| Formula | Space group | Method | Remark | Result |
|---|---|---|---|---|
| CrF₄Sr | I4/mcm, no. 140 | DFT (r2SCAN) | - | max. atomic moment 3.04 μ_B; saturation magnetization 0.53 T; magnetic energy difference ΔE = E_other − EFM (lowest-energy other order) 0.0 meV per magnetic atom |
| FeH₂In₃O₇ | R3m, no. 160 | r2SCAN+rVV10 | - | max. atomic moment 3.67 μ_B; saturation magnetization 0.00 T; magnetic energy difference ΔE = E_other − EFM (lowest-energy other order) -273 meV per magnetic atom |
| Ni₂O₆RhTi | R3, no. 146 | DFT (r2SCAN) | - | max. atomic moment 1.47 μ_B; saturation magnetization 0.35 T; absolute spin polarisation at the Fermi level 100 %; magnetic energy difference ΔE = E_other − EFM (lowest-energy other order) 37 meV per magnetic atom |
| NaO₃Ru | R3̄c, no. 167 | DFT (r2SCAN) | - | max. atomic moment 1.29 μ_B; saturation magnetization 0.00 T; magnetic energy difference ΔE = E_other − EFM (lowest-energy other order) -172 meV per magnetic atom |
| Cl₃CrRb | P6₃/mmc, no. 194 | DFT (PBE) | - | max. atomic moment 3.38 μ_B; saturation magnetization 0.00 T; magnetic energy difference ΔE = E_other − EFM (lowest-energy other order) -26 meV per magnetic atom |
| CrNaO₆Pt₂ | P6₃/mcm, no. 193 | r2SCAN+U | the magnetic order is undecided | max. atomic moment 2.45 μ_B; saturation magnetization 0.25 T; magnetic energy difference ΔE = E_other − EFM (lowest-energy other order) 0.0 meV per magnetic atom |
| Cl₄FeLi | P4̄2c, no. 112 | r2SCAN+rVV10 | - | max. atomic moment 3.79 μ_B; saturation magnetization 0.00 T; magnetic energy difference ΔE = E_other − EFM (lowest-energy other order) -3 meV per magnetic atom |
| VRu2As | Fm-3m | DFT (PBE) | - | max. atomic moment 1.39 μ_B; saturation magnetization 0.40 T; absolute spin polarisation at the Fermi level 92 %; magnetic energy difference ΔE = E_other − EFM (lowest-energy other order) 4 meV per magnetic atom |